DFT results

NaAu3ZrTe4 [No. 111], -1.2% isotropic strain within the (100) plane; PBEsol; CBM effective mass: 0.29 m_0
Cs3TaSe4 [No. 121]; r2SCAN; CBM effective mass: 0.94 m_0
Ca2PbO3 [No. 164]; LDA (remark: doubtful); CBM effective mass: 1.07 m_0
Cs2Ge2Se5 [No. 14]; vdW-DF-C09; CBM effective mass: 0.41 m_0